DFT results

crystal  space group  case  functional  result  expt.
Be3O8P2  #146  -  DFT (r2SCAN)  density 2.91 g cm⁻³; signed distance to the hull of all other phases (positive above) 35 meV per atom; cohesive energy per atom 5.82 eV atom⁻¹  -
AlGeN2Ti6  #155  spin polarization neglected  DFT (r2SCAN)  density 5.01 g cm⁻³; cohesive energy per atom 5.56 eV atom⁻¹; DOS at EF 0.828 per eV per atom  -
trirutile MgO6Sb2  -  -  DFT (r2SCAN)  density 5.99 g cm⁻³; signed distance to the hull of all other phases (positive above) -139 meV per atom; cohesive energy per atom 4.60 eV atom⁻¹  density 5.7 g/cm³ (bystromite)
ZnAlCrSe4  Imma  -  DFT (r2SCAN)  density 5.19 g cm⁻³; signed distance to the hull of all other phases (positive above) 16 meV per atom; cohesive energy per atom 3.58 eV atom⁻¹  -
N2Se2Zr3  #194  -  DFT (r2SCAN)  density 6.31 g cm⁻³; signed distance to the hull of all other phases (positive above) 146 meV per atom; cohesive energy per atom 6.18 eV atom⁻¹; DOS at EF 0.11 per eV per atom  -
HfNTe  #129  -  DFT (r2SCAN)  density 7.89 g cm⁻³; signed distance to the hull of all other phases (positive above) 174 meV per atom; cohesive energy per atom 5.70 eV atom⁻¹; DOS at EF 0.24 per eV per atom  -
AlGaPtYb  #62  -  DFT (r2SCAN)  density 10.36 g cm⁻³; signed distance to the hull of all other phases (positive above) 24 meV per atom; cohesive energy per atom 4.50 eV atom⁻¹; DOS at EF 0.85 per eV per atom  -
N3Sc2Zr  #139  -  DFT (r2SCAN)  density 5.33 g cm⁻³; signed distance to the hull of all other phases (positive above) 4 meV per atom; cohesive energy per atom 6.83 eV atom⁻¹; DOS at EF 0.18 per eV per atom  -